Calculated properties

| crystal | symmetry | theory | remark | result |
|---|---|---|---|---|
| AuBC4N4 | P-43m, no. 215 | OFR2 | doubtful | hole effective mass mh* harmonically averaged over directions 2.723 m_0 |
| MgCd2C3N6 | C2/m | DFT (PBEsol) | - | hole effective mass mh* harmonically averaged over directions 0.869 m_0; polycrystalline shear modulus in the Voigt-Reuss-Hill approximation 26.47 GPa; Young's modulus (Voigt–Reuss–Hill average) 72.92 GPa; highest zone-center phonon frequency of the computed cell 2073 cm^-1; energy of mixing ΔE_mix (reference states: MgCN2 and CdCN2, both in space group R-3m) 3.399 meV/atom; Poisson's ratio (Voigt–Reuss–Hill average) 0.377 |
| ZnCdAl2Br8 | P1 | HSE06+D3(BJ) | doubtful | hole effective mass mh* harmonically averaged over directions 2.536 m_0 |
| Al2Br4ClI | P1, no. 1 | r²SCAN+D3(BJ) | - | hole effective mass mh* harmonically averaged over directions 1.250 m_0 |
| Li3TaTe4 | P-43m, no. 215 | rMGGAC | - | hole effective mass mh* harmonically averaged over directions 1.274 m_0 |
| Rb3GaP2O8 | C2/m | DFT (PBEsol) | doubtful | hole effective mass mh* harmonically averaged over directions 2.135 m_0 |
| MgCd4SeTe4 | Imm2 | DFT (PBEsol) | - | hole effective mass mh* harmonically averaged over directions 0.193 m_0; polycrystalline shear modulus in the Voigt-Reuss-Hill approximation 13.94 GPa; Young's modulus (Voigt–Reuss–Hill average) 37.64 GPa; Poisson's ratio (Voigt–Reuss–Hill average) 0.350; longitudinal sound velocity vl (polycrystalline) 3.342 km s⁻¹ |
| AlGa2PSb2 | Imm2, no. 44 | MGGAC | - | hole effective mass mh* harmonically averaged over directions 0.218 m_0 |
| Cu3LaO6Y2 | C2/m, no. 12 | SOGGA | - | hole effective mass mh* harmonically averaged over directions 1.870 m_0 |
| ordered Ba0.5Sr0.5F2 | P4/mmm, no. 123 | hybrid DFT (HSE06) | doubtful | hole effective mass mh* harmonically averaged over directions 2.770 m_0 |
| CdI4Li2 | C2/m, no. 12 | DFT (PBEsol) | - | hole effective mass mh* harmonically averaged over directions 0.991 m_0; polycrystalline shear modulus in the Voigt-Reuss-Hill approximation 5.90 GPa; Young's modulus (Voigt–Reuss–Hill average) 15.72 GPa; Poisson's ratio (Voigt–Reuss–Hill average) 0.331; longitudinal sound velocity vl (polycrystalline) 2.256 km s⁻¹ |
| I3InSn | C2/m, no. 12 | DFT (r2SCAN) | - | hole effective mass mh* harmonically averaged over directions 0.500 m_0 |
| ordered Si2.25Ge0.75N4 | P1, no. 1 | DFT-LDA | doubtful | hole effective mass mh* harmonically averaged over directions 1.496 m_0 |
| GeMnNa2S4 | I-4, no. 82 | DFT (PBEsol) | - | hole effective mass mh* harmonically averaged over directions 4.853 m_0; highest zone-center phonon frequency of the computed cell 379.2 cm^-1; maximum local spin moment 4.013 Bohr magnetons |
| Ba3LaO9Y3 | R3, no. 146 | MGGAC | - | hole effective mass mh* harmonically averaged over directions 1.722 m_0 |
| Zn2AlGa3O8 | R-3m | DFT (PBEsol) | - | hole effective mass mh* harmonically averaged over directions 1.876 m_0; polycrystalline shear modulus in the Voigt-Reuss-Hill approximation 86.81 GPa; Young's modulus (Voigt–Reuss–Hill average) 226.0 GPa; highest zone-center phonon frequency of the computed cell 697.0 cm^-1; energy of mixing ΔE_mix (reference states: ZnGa2O4 and ZnAl2O4, both in space group Fd-3m) 5.292 meV/atom; Poisson's ratio (Voigt–Reuss–Hill average) 0.302 |
| MgO6Sc2Sn | R3, no. 146 | DFT (PBEsol) | doubtful | hole effective mass mh* harmonically averaged over directions 5.474 m_0 |
| Au2Br3Cl2Cs3 | I4/mmm, no. 139 | rMS-RPBEl | - | hole effective mass mh* harmonically averaged over directions 2.165 m_0 |
| C3Si2Zr | Imm2, no. 44 | DFT (r2SCAN) | - | hole effective mass mh* harmonically averaged over directions 0.813 m_0 |
| Zn4Hf3SnO12 | P-1 | DFT (r2SCAN) | doubtful | hole effective mass mh* harmonically averaged over directions 1.029 m_0 |
| BeCdHgTe3 | P3m1, no. 156 | DFT (PBEsol) | - | hole effective mass mh* harmonically averaged over directions 0.127 m_0; polycrystalline shear modulus in the Voigt-Reuss-Hill approximation 17.18 GPa; Young's modulus (Voigt–Reuss–Hill average) 45.74 GPa; C11 66.19 GPa; C12 31.51 GPa |
| BeBr3Rb | Cmc2_1, no. 36 | r²SCAN-L | - | hole effective mass mh* harmonically averaged over directions 1.622 m_0 |
| KRhSe2 | P-3m1, no. 164 | DFT (r2SCAN) | - | hole effective mass mh* harmonically averaged over directions 1.415 m_0 |
| BaCa2SrTe6Zn2 | Amm2, no. 38 | r²SCAN+D3(BJ) | - | hole effective mass mh* harmonically averaged over directions 0.401 m_0; highest zone-center phonon frequency of the computed cell 208.4 cm^-1; energy of mixing ΔE_mix (reference states: BaCaZnTe3 and SrCaZnTe3, both in space group Cmcm) 2.426 meV/atom |
| AgGaMg2S4 | I-42m, no. 121 | DFT-LDA | doubtful | hole effective mass mh* harmonically averaged over directions 0.724 m_0 |
| AgBa4C2LiO10 | I-42m, no. 121 | DFT (r2SCAN) | doubtful | hole effective mass mh* harmonically averaged over directions 1.984 m_0 |
| C6Si5Sn | P3m1, no. 156 | DFT-LDA | - | hole effective mass mh* harmonically averaged over directions 0.622 m_0 |
| C7Si4Ti3 | R3m, no. 160 | DFT (r2SCAN) | - | hole effective mass mh* harmonically averaged over directions 0.746 m_0 |
| Ag2Br3INa2 | C2, no. 5 | r²SCAN+D3(BJ)-ATM | - | hole effective mass mh* harmonically averaged over directions 1.538 m_0 |
| MgO8S2Sr | P-3m1, no. 164 | MS-B86bl | doubtful | hole effective mass mh* harmonically averaged over directions 2.531 m_0 |
| Br2INa | R-3m, no. 166 | DFT (r2SCAN) | - | hole effective mass mh* harmonically averaged over directions 1.391 m_0 |
| Cl2HfI4K2 | C2/m, no. 12 | DFT (PBEsol) | - | hole effective mass mh* harmonically averaged over directions 0.933 m_0 |